Calculated properties

Formula & Space group & System & Functional & Remark & Result \\
\hline
Mo2SSe3 & #31 & atomically thin sheet, N = 2 layers & HSEsol & - & calculated VBM–CBM gap 1.55 eV \\
BAs & - & neutral As-on-B antisite in a sheet, 32-atom cell & RPBE+D3 & doubtful & conduction band minimum below the vacuum level 3.92 eV \\
YScSiO5 & C2 & Cl substituting for O (site 3 of 10), 1 in 20 & DFT-PBE & doubtful: it includes the strain energy of another functional's geometry & energy of substitution 5.55 eV \\
nevskite (BiSe) & #164 & neutral C(i) defect, 36-atom supercell & PBE+D3(BJ) & doubtful: the moment doesn't fit the electron count, so bands are partly filled on this k-mesh & total magnetization of the cell 1.555 Bohr magnetons; largest atomic spin magnetic moment 0.211 Bohr magnetons \\